Calculated properties

Formula  System  Functional  Remark  Result
hydroxylated α-Al2O3(0001), with 15.3 bridging OH per nm²  C atom (in C4H10AlO4; bonded to 3 H and C; one of 2 alike) of the adsorbed product of the step O-AlMe(OiPr)* + O3 → O-Al(OiPr)(OOOMe)* (earlier: AlMe2(OiPr) monomer binds at O-H and loses Me as CH4), coverage 0.73 per nm²  r2SCAN on r2SCAN+rVV10 geometries  the product may have lower forms  Bader charge of C (ground state) 0.03 e; Bader charge of C (with the core hole, counting its charge) -1.10 e; adsorbate's gain of Bader electrons with the core hole (which overstates the charge transfer) 0.06; range of the initial-state C 1s shifts over the like atoms (highest less lowest) 0.07 eV
α-quartz SiO2(0001) with 9.7 geminal silanols per nm²  C atom (in a molecule with no bond to the surface; bonded to 2 O and C) of intact adsorbed acetic acid, coverage 0.70 per nm²  r2SCAN on r2SCAN+rVV10 geometries  -  Bader charge of C (ground state) 1.58 e